Computed values

* TaN(001)/a-Al₂O₃/TaN(001) stack with 4.8 extra O atoms per nm², O atom (bonded to 3 Al at 1.75 to 1.80 Å; 2.6 Å from the defect's centre; 4.3 Å into the amorphous Al2O3 from the electrode's outer plane) at interstitial F (2.0 Å into the amorphous Al2O3 from the electrode's outer plane) in a stack: r2SCAN ΔSCF (remark: atoms' shifts narrowly missed their lab check; one small model of the interface; the stack has a lower, rebuilt form; the oxide's binding energies are probably too high) O 1s XPS peak position in binding energy (E_F = 0, calibrated to one measured peak) 532.70 eV
* otherwise H-covered diamond(110), reaction C2H2(g) → C2H2* (addition to dangling bonds; one C atom bonds to the bare site) at a bare C atom, H on an adjacent C atom, 1.07 nm² surface cell: transition-state theory on HSE06-D3(BJ)//r2SCAN+rVV10 with a ωB97M-V cluster correction (remark: r2SCAN+rVV10 missed its lab check on barriers) log10 of the reaction rate per free site (s⁻¹) from the gas phase at 1 Torr and 700 °C 0.2, log10 of the reaction rate per free site (s⁻¹) from the gas phase at 1 Torr and 900 °C 0.7, log10 of the reaction rate per free site (s⁻¹) from the gas phase at 1 Torr and 1100 °C 1.1
* diamond-cubic germanium (Fd-3m, No. 227), F-Si pair (Fᵢ–Si_Ge), at the measured lattice, charge +1, C1 symmetry, local vibrational mode: the 2nd highest of 4, an asymmetric Ge-Si-Ge stretch: r2SCAN harmonic vibrational wavenumber 414 cm-1, harmonic vibrational frequency (64-site supercell, single k-point) 417 cm-1, harmonic LVM frequency ω with ³⁰Si instead of ²⁸Si as the defect Si atom 403 cm-1
* ferroelectric orthorhombic hafnium dioxide, Ta-Al pair (Ta_Hf–Al_Hf), -1 charge state, S = 1/2, symmetry close to C1: r2SCAN on HSE06 geometries (remark: the electron may be partly the host's own) spin population summed over all Al atoms 0.00 electrons, spin population summed over all Hf atoms 0.08 electrons, spin population summed over all O atoms 0.23 electrons, spin population summed over all Ta atoms 0.68 electrons
* TaN (P-62m), Al migration by the vacancy mechanism, on Ta's site, paired with a vacancy of Ta: PBEsol on r2SCAN geometries (remark: not checked against measurements; activation energies built on it missed their lab check) in-plane migration barrier, (001) plane 3.82 eV, upper-bound activation energy for migration in three dimensions 4.72 eV, peak energy of the highest impurity–vacancy exchange step, measured from the most strongly bound impurity–vacancy pair 0.65 eV
* a free-standing (110) film of 6 cation layers cut from tetragonal (P42/nmc) Hf0.5Zr0.5O2, indexed on a 3.6 × 3.6 × 5.2 Å cell, Hf and Zr in alternate planes, with 2 × (O added as a peroxide) on each face per 26 Å² cell: r2SCAN+rVV10 (remark: not checked against measurements; it may have no barrier to the lower form; only metastable; the k-mesh can miss a band edge) ionisation energy (mean of both faces) 7.12 eV, average electron affinity (EA) of the top and bottom surfaces 3.83 eV
* the reaction Rh(C2H4)2(Cp)* → Rh(cyclo[CCHCHCHCH])(C2H4)2* + H* on Rh(211) precovered with 7.9 O per nm², 1.78 nm² cell: harmonic transition-state theory on RPBE//rev-vdW-DF2 (remark: the barrier may be too high, as the path starts above the reactants' lowest state; may be too fast, as any rise to the separated fragments isn't counted) log10 of the reactive sticking probability at 300 °C, assuming no blocking by the layer -35.3
* otherwise H-terminated Si(111), band of the symmetric Si-H stretch of SiH3 bonded to Si (2 modes per cell) at the reacting site after the step Si2H6(g) → SiH3* + SiH3* (at two neighbouring top atoms (bare Si and bare Si)), 1.2 nm² supercell: PBEsol (remark: not checked against measurements; the product may have lower forms) IR intensity per cell from the dynamic dipole normal to the surface 30 km/mol